First-principles data

With r²SCAN, we obtain for Na3CrH6 (R-3) a mean Bader basin volume (Na) of 9.5 Å³, a mean Bader basin volume (Cr) of 11.4 Å³ and a mean Bader basin volume (H) of 12.0 Å³. With r²SCAN, we obtain for Ca3Pt4Ga2 (C2/m) a formation energy of -0.97 eV/atom.